Within r²SCAN+rVV10, the (100) surface plane of Ca3PbSe4 in #139 is found to have an E_surf of 0.5 J m⁻².
Within r2SCAN meta-GGA, the (211) surface of Sr2Pa2O7 in Fd-3m is found to have an E_surf of 1.3 J m⁻².
The (10-10) surface plane of SrAl2C2 in #194 was studied in r2SCAN meta-GGA, where its E_surf equals 1.2 J m⁻².
Within r2SCAN meta-GGA, the (001) surface plane of La4Cu2Te3 in #36 is found to have an E_surf of 0.8 J m⁻².
Within r²SCAN+rVV10, the (201) surface of Sc8Co2Ru in C2/m (no spin) is found to have an E_surf of 1.4 J m⁻².
Within r2SCAN meta-GGA, the (100) surface of Mg2Ga2Al4O11 in C2/m is found to have an E_surf of 0.9 J m⁻².
The (112) surface plane of α-NbPd3 was studied in r2SCAN meta-GGA, where its E_surf equals 1.9 J m⁻².
The (110) surface of Cs2PtTe2 in C2/m was studied in r²SCAN+rVV10, where its E_surf equals 0.3 J m⁻².
The (010) surface plane of Li2HgIn2S5 in #8 was studied in r2SCAN meta-GGA, where its E_surf equals 0.5 J m⁻².
The (201) surface of Dy15Mg2I16Cl31 in P1 was studied in r²SCAN+rVV10, where its E_surf equals 0.1 J m⁻².
The (211) surface of HfPt2 in Fm-3m was studied in r2SCAN meta-GGA (remark: perhaps lowered by a distortion), where its E_surf equals 1.2 J m⁻².
Within r2SCAN meta-GGA, the (110) surface plane of Sr4GeS2 in #141 (remark: may be polar) is found to have an E_surf of 0.7 J m⁻².
The (312) surface plane of NaCuZnSiS4 in #82 was studied in r2SCAN meta-GGA (remark: perhaps lowered by a distortion), where its E_surf equals 0.5 J m⁻².
Within r2SCAN meta-GGA, the (100) surface of BeSiAs2 in P21 is found to have an E_surf of 0.9 J m⁻².
The (011) surface plane of Li4ZnTeO6 in #70 was studied in r2SCAN meta-GGA, where its E_surf equals 0.8 J m⁻².
Within r2SCAN meta-GGA, the (120) surface plane of SrNb2Se4 in #19 is found to have an E_surf of 0.8 J m⁻².
The (01-14) surface plane of Ni3CuGa6 in #156 (spin polarisation off) was studied in r2SCAN meta-GGA, where its E_surf equals 1.4 J m⁻².
Within r2SCAN meta-GGA, the (121) surface plane of PbLa7GaAl7O24 in #1 (remark: may be polar) is found to have an E_surf of 1.4 J m⁻².
The (010) surface plane of Ca3Y2Ge5 in #63 was studied in r2SCAN meta-GGA, where its E_surf equals 0.5 J m⁻².
The (110) surface plane of BaSr3Ga2Nb2O12 in #72 was studied in r2SCAN meta-GGA, where its E_surf equals 1.3 J m⁻².
Within r2SCAN meta-GGA, the (021) surface plane of RbNaGe2O5 in #14 is found to have an E_surf of 0.7 J m⁻².
Within r2SCAN meta-GGA, the (111) surface plane of Cu16Ta3Nb12WO48 in #5 is found to have an E_surf of 0.8 J m⁻².
Within r2SCAN meta-GGA, the (20-1) surface plane of Sr4ON2 in #10 is found to have an E_surf of 0.5 J m⁻².
The (111) surface plane of L12 Pt3Ge in #221 was studied in r2SCAN meta-GGA (remark: perhaps lowered by a distortion), where its E_surf equals 1.2 J m⁻².
Within r2SCAN meta-GGA, the (41-50) surface plane of Ac3AsSe3 in #161 is found to have an E_surf of 0.8 J m⁻².
The (100) surface of Ag2SiS3 in Cc was studied in r²SCAN+rVV10 (remark: perhaps lowered by a distortion), where its E_surf equals 0.6 J m⁻².
Within r²SCAN+rVV10, the (111) surface plane of Mg4As2Te in #227 is found to have an E_surf of 0.9 J m⁻².
The (10-11) surface of LiFeO2 in P63mc was studied in r2SCAN meta-GGA (remark: may be polar), where its E_surf equals 1.1 J m⁻².
Within r2SCAN meta-GGA, the (100) surface plane of CuGe2P3 in #9 (remark: may be polar) is found to have an E_surf of 1.0 J m⁻².
Within r2SCAN meta-GGA, the (10-13) surface plane of TiNb13ReB30 in #187 is found to have an E_surf of 2.1 J m⁻².
The (130) surface of Be2TeSe in Pmc21 was studied in r²SCAN+rVV10, where its E_surf equals 0.6 J m⁻².
Within r²SCAN+rVV10, the (100) surface plane of K2SeCl4 in #139 is found to have an E_surf of 0.2 J m⁻².